Task: estimate the r²SCAN result for Co2Ni2Zn (space group I4/mmm).
Answer: formation enthalpy -0.1 eV per atom

Task: estimate the r²SCAN result for Li5Ca3MnN6 (space group P21/m).
Answer: formation enthalpy -0.8 eV per atom

Q: What does r²SCAN give for DyRhGe2 (space group Immm)?
A: The average volume per atom is 19 Å³ per atom.

Q: What does r2SCAN+U+rVV10 give for K2MnCl6 (space group Fm-3m)?
A: The ρ_calc is 2.62 g/cm³ and the formation energy with respect to competing phases is -38 meV/atom.
When K2MnCl6 (Fm-3m) is measured, the density is 2.56 g/cm³ (K2PtCl6 type, powder, X-ray density).

Q: What does GGA-PBE give for CsZnAlF6 (space group Imma)?
A: The magnetization M is 0.0 μB/atom.

Task: estimate the r²SCAN result for Cs2GeIF5 (space group P-6).
Answer: average volume per atom 28 Å³ per atom

Q: What does r²SCAN give for La3Al4 (space group Immm)?
A: The average volume per atom is 28 Å³ per atom.

Q: What does PBEsol+DMFT at 600 K give for AlCrO3 (space group R3c) (double counting: following, kelvin: 600)?
A: The DMFT magnetic-ion character of the band-edge states (lesser of the two edge values, 0 if there is no gap or a broad band defines it) is 85 % and the mean long-time local moment on chromium in dynamical mean-field theory is 2.9 μ_B.

Q: What does r²SCAN give for LuBiF6 (space group Pmc21)?
A: The ρ_calc is 8.05 g/cm³, the formation energy with respect to competing phases is 12 meV/atom and the cohesive energy Ec is 4.98 eV per atom.

Q: What does r2SCAN+rVV10 give for NaPbBrF2 (space group I4mm)?
A: The ρ_calc is 5.95 g/cm³, the formation energy with respect to competing phases is 21 meV/atom and the cohesive energy Ec is 3.80 eV per atom.

Q: What does GGA-PBE give for ZrCo5 (space group F-43m)?
A: The theoretical Eg is 0.0 eV.

Q: What does r²SCAN give for K2CdPdF6 (space group Fm-3m)?
A: The ρ_calc is 4.18 g/cm³, the formation energy with respect to competing phases is 40 meV/atom and the cohesive energy Ec is 3.59 eV per atom.

Task: estimate the GGA-PBE result for lead aluminate (PbAl2O4) (space group I-4).
Answer: magnetization M 0.0 μB/atom

Task: estimate the r2SCAN+rVV10 result for Y(OH)F2·H2O (space group Pnma).
Answer: formation enthalpy -2.5 eV per atom

Task: estimate the r2SCAN+U result for Na2UTcO6 (space group P21/c).
Answer: maximum atomic magnetic moment μ_max 1.60 μ_B, μ_0M_s 0.00 T and energy by which FM order is favored over the best competing order -29 meV per magnetic atom

Task: estimate the r2SCAN+U fit to orders, mean field result for LiFe2F7 (space group C2/c) (transition: Néel).
Answer: molecular-field Néel point (fit to ordered spin states) 487 K